Compound; Case; Method; Remark; XPS chemical shift ΔEb of the Ga 2p level relative to its mean in the defect-free film [eV]
amorphous Ga-Zn-O with Ga:Zn = 5:1; "Ga atom (with a share of the trapped electrons; neighbours O at 1.89, 1.95, 2.01 and 2.06 Å; nearest metal Ga at 2.48 Å; 1.63 Å from the defect) at an O vacancy with one H 2.9 Å away (charge -1; as H on metal; the missing O was bonded to 3 Ga; the metals nearest to the vacant site are Ga at 1.6 Å, Ga at 1.6 Å, Ga at 2.1 Å, Ga at 3.4 Å and Ga at 3.4 Å)"; LAK ΔSCF on r2SCAN geometries; "not checked against measurements; a learned potential made the glass; metals trap two of the electrons; without the cell's charged background, about 0.2 eV higher per unit of positive charge"; -0.73
amorphous Ga-Zn oxide (Ga:Zn = 2:1); "Ga atom (with a share of the trapped electrons; neighbours O at 1.92, 2.02 and 2.03 Å; nearest metal Zn at 2.49 Å; 3.87 Å from the defect) at an O vacancy holding one H (charge -1; as H on metal; the missing O was bonded to 2 Ga and 1 Zn; nearest metals Ga at 1.7 Å, Zn at 2.0 Å, Ga at 2.5 Å, Zn at 3.0 Å and Ga at 3.1 Å)"; HSE06 ΔSCF on r2SCAN geometries; "not checked against measurements; a learned potential made the glass; metals trap two of the electrons; without the cell's charged background, about 0.2 eV higher per unit of positive charge"; -0.72